## Nb4VRu (110) surface in #123, 11.2 Å film
r²SCAN results
workfunction: 4.35 eV

## MgZn2 in C2/c, (001) surface, 4.8 Å film
r²SCAN results
workfunction: 3.95 eV

## CaBi (110) surface in #123, 10.5 Å film
PBEsol results
workfunction: 3.39 eV

## Heusler MgNi2In (110) surface in #225, 6.5 Å film
MGGAC results
workfunction: 4.46 eV

## Sr2AgBi (110) surface in #225, 11.2 Å film
PBEsol+D3(BJ) results
workfunction: 2.43 eV

## Ag4Cu (001) surface in #129, 19.1 Å film
r²SCAN+D3(BJ) results
workfunction: 4.24 eV

## YTi2Al4 (100) surface in #139, 10.3 Å film
BLYP results
workfunction: 4.00 eV

## HfNi2B2 (100) surface in #139, 10.2 Å film
vdW-DF3-opt1 results
workfunction: 4.68 eV

## USiS in P4/nmm, (100) surface, 7.4 Å film
PBEsol results
workfunction: 3.75 eV

## La4AuAg2Ga (11-20) surface in #166, 7.9 Å film
r²SCAN+SOC results
workfunction: 3.10 eV

## Ta10Nb (001) surface in #12, 21.3 Å film
r²SCAN results
workfunction: 3.74 eV

## YAgAl (11-20) surface in #187, 4.6 Å film
PBEsol results
remark: doubtful: the cells may differ in a second way, such as a distortion that only some of them made, so their differences needn't come from the stated change
workfunction: 3.77 eV

## LaPdGaAl in R3m, (11-20) surface, 8.5 Å film
MGGAC results
workfunction: 3.75 eV

## B2 ScPt (110) surface, 11.5 Å film
HSE06 results
workfunction: 3.60 eV

## NbMo2Al8, slab cut parallel to the (100) plane, about 14 Å thick (on the ordered crystal's own axes), with Co for the outermost Al
HSE06 results
workfunction: 4.63 eV

## ruthenium trioxide (11-20) surface in #182, 7.1 Å film
PBEsol results
workfunction: 6.59 eV